Computed values

| Crystal | Symmetry | Theory | Result |
|---|---|---|---|
| Rh4Zn5Ge | C2/m | r2SCAN | elastic constant (C11) 302 GPa; elastic constant (C12) 112 GPa; elastic constant (C13) 98.9 GPa; elastic constant (C22) 257 GPa; elastic constant (C23) 150 GPa; elastic constant (C33) 253 GPa |
| NaCa2IO6 | P21/c | HSE06 | calculated least direct gap 5.03 eV; calculated band gap with spin-orbit coupling 4.90 eV; calculated least direct gap with spin-orbit coupling 5.03 eV |
| tetragonal CrB | I41/amd | r2SCAN | field gradient Vzz (Cr) -0.92 ×10²¹ V/m²; field gradient's asymmetry (Cr) 0.80; quadrupole coupling size (Cr) 3.33 MHz; highest NQR line (Cr) 1.83 MHz; field gradient Vzz (B) -0.07 ×10²¹ V/m²; field gradient's asymmetry (B) 0.40 |
| NbAg2Au8 | C2/m | r2SCAN | mean Bader charge (Nb) 1.56 e; mean Bader charge (Ag) 0.24 e; mean Bader charge (Au) -0.26 e |
| Tl2MnUCl8 | P2/m | r²SCAN+U+rVV10 | hole mass (along [10−1]) 6.9 m_e; hole mass (along b) 14 m_e; hole mass (at 10° from [101]) 29 m_e |
| Cs2Cu2US4 | C2/m | r²SCAN+rVV10 | formation energy -1.31 eV per atom |
| SrAgScTe3 | Pnma | r²SCAN+rVV10 | electron mass (along b) 0.38 m_e; electron mass (along a) 1.3 m_e; electron mass (along c) 5.0 m_e |
| Cs6CaS4 | P63mc | r²SCAN+rVV10 shifted to the HSE06 gap | refractive index at long wavelengths 1.89; electronic permittivity 3.57; refractive index at 589 nm 1.96; birefringence at long wavelengths 0.006; birefringence at 589 nm 0.011; Abbe number 16 |
| Ge2VO6 | C2/c | r²SCAN+U | Curie temperature 12 K; mean field temperature 31 K; Curie Weiss temperature 31 K; magnon bandwidth 32 meV; spin wave stiffness 24 meV Å²; exchange stiffness 0.08 pJ/m |
| LaAcO2(O2) | Cm | r²SCAN shifted to the HSE06 gap | refractive index at long wavelengths 1.93; electronic permittivity 3.72; refractive index at 589 nm 1.96; birefringence at long wavelengths 0.086; birefringence at 589 nm 0.093; Abbe number 44 |
| La6MgZn | I4/mmm | r2SCAN | states at the Fermi level per eV per atom of its element (La 5d) 0.75; states at the Fermi level per eV per atom of its element (La 4f) 0.086; states at the Fermi level per eV per atom of its element (Zn 3d) 0.010 |
| ScMgZn10 | Pmmm | r2SCAN | width of hyperbolic range 0.00 eV; mean interband ε2 from 800 to 2500 nm 46 |